- In1 Li1 Sb4 in Pnma: DFT (r2SCAN) incompressibility 24 GPa
- ScGeAsO6 in P312: DFT (r2SCAN) incompressibility 199 GPa
- Li2 Sc1 Se8 Zr4 in C2/m: DFT (r2SCAN) incompressibility 68 GPa
- Cs1 Sb1 Sn1 in P3m1: DFT (r2SCAN) incompressibility 23 GPa
- Mo1 Tc3 Zr2 in P6₃/mmc: DFT (r2SCAN) incompressibility 218 GPa
- Cu1 Mo1 O4 in Cm: DFT (r2SCAN) incompressibility 60 GPa; vs expt.: Cu1 Mo1 O4 (γ, P-1): bulk modulus = 68 GPa (third-order Birch-Murnaghan fit, B' = 3.1, high-pressure powder XRD)
- Co1 Cu1 Hf2 Sn2 in Pmn2₁: DFT (r2SCAN) incompressibility 125 GPa
- B4 Sc3 Zn1 in Pmmm: DFT (r2SCAN) incompressibility 140 GPa